Task: estimate the r2SCAN result for hexagonal Ti<sub>4</sub>AlC<sub>3</sub> (P6<sub>3</sub>/mmc).
Answer: calculated density 4.38 g/cm³, E<sub>coh</sub> 6.56 eV atom⁻¹ and electronic density of states at the Fermi level N(E<sub>F</sub>) 0.233 per eV per atom

Q: What does r2SCAN give for Ti<sub>2</sub>AlC MAX phase (P6<sub>3</sub>/mmc)?
A: The calculated density is 4.04 g/cm³, the E<sub>hull</sub> (compound itself excluded from the hull) is -13 meV/atom, the E<sub>coh</sub> is 5.94 eV atom⁻¹ and the electronic density of states at the Fermi level N(E<sub>F</sub>) is 0.31 per eV per atom.
As measured, Ti2AlC (P63/mmc) has a density of 4.1 g/cm³ (211 MAX phase).

Task: estimate the r2SCAN+D4 result for monoclinic NbSe<sub>3</sub> (P2<sub>1</sub>/m).
Answer: calculated density 6.23 g/cm³, E<sub>hull</sub> (compound itself excluded from the hull) -16 meV/atom and electronic density of states at the Fermi level N(E<sub>F</sub>) 0.16 per eV per atom
As measured, NbSe3 (monoclinic, Pm) has a density of 6.406 g/cm³.

Q: What does r2SCAN give for Ni2Ir13 (P-1)?
A: The calculated density is 20.99 g/cm³, the E<sub>hull</sub> (compound itself excluded from the hull) is 18 meV/atom, the E<sub>coh</sub> is 6.78 eV atom⁻¹ and the electronic density of states at the Fermi level N(E<sub>F</sub>) is 0.97 per eV per atom.

Task: estimate the r2SCAN result for monoclinic Rb<sub>2</sub>Nb<sub>3</sub>Cl<sub>9</sub> (C2/m).
Answer: calculated density 3.28 g/cm³, E<sub>hull</sub> (compound itself excluded from the hull) -36 meV/atom and E<sub>coh</sub> 4.10 eV atom⁻¹

Q: What does HSE06 give for triclinic ordered Ag<sub>2</sub>Sn<sub>0.125</sub>Ge<sub>0.875</sub>O<sub>3</sub> (P1)?
A: The calculated density is 6.35 g/cm³ and the E<sub>hull</sub> (compound itself excluded from the hull) is 35 meV/atom.

Q: What does r2SCAN+U give for rhombohedral BaSiF<sub>6</sub> (R-3m)?
A: The calculated density is 4.44 g/cm³ and the E<sub>hull</sub> (compound itself excluded from the hull) is -159 meV/atom.
As measured, it has a density of 4.29 g/cm³ (294 K).

Task: estimate the r2SCAN+rVV10 result for MgHg2Se2S (Cmc21).
Answer: calculated density 6.38 g/cm³, E<sub>hull</sub> (compound itself excluded from the hull) 85 meV/atom and E<sub>coh</sub> 2.61 eV atom⁻¹